DFT results

Ti2Pd3 [Cmcm] by r²SCAN → superconducting energy gap 0.034 meV, London penetration depth λ$_{L}$ 77 nm, coherence length in the superconducting state 1300 nm, electronic specific heat coefficient γ including electron-phonon enhancement 11 mJ/(K² mol of formula units), N(E$_{F}$) for both spins 0.64 per eV per atom, Drude plasma energy 3.0 eV
Sr3P4 [Fdd2], holes by r2SCAN + spin-orbit coupling (remark: The undoped crystal's own electrons and holes change the coefficient by 10 μV/K or more up to 10¹⁸ per cm³ at 900 K, and the second set's often at heavier doping and lower temperature too. Those values hang on the gap, and on giving electrons and holes the same relaxation time. r2SCAN usually makes a gap too narrow. HSE06 gives these bands a gap of 1.49 eV) → Seebeck coefficient at 900 K and a carrier concentration of 1e+18 cm⁻³ 287 μV/K, Seebeck coefficient at 900 K and a carrier concentration of 1e+19 cm⁻³ 563 μV/K, Seebeck coefficient at 900 K and a carrier concentration of 1e+20 cm⁻³ 374 μV/K, Seebeck coefficient at 900 K and a carrier concentration of 1e+21 cm⁻³ 174 μV/K